IrO2 in P42/mnm (rutile-type structure, in tension along [001], other stresses relaxed) was studied in r2SCAN (remark: run without spin, though a magnetic state lies lower at the highest stress), where its distance between the Ir-O neighbours that the load stretches most (at 0% tensile strain) equals 1.994 Å, its distance between the Ir-O neighbours that the load stretches most (at 1% tensile strain) equals 2.000 Å, its distance between the Ir-O neighbours that the load stretches most (at 2.5% tensile strain) equals 2.011 Å, its distance between the Ir-O neighbours that the load stretches most (at 5% tensile strain) equals 2.032 Å, its distance between the Ir-O neighbours that the load stretches most (at 7.5% tensile strain) equals 2.056 Å and its distance between the Ir-O neighbours that the load stretches most (at 10% tensile strain) equals 2.083 Å.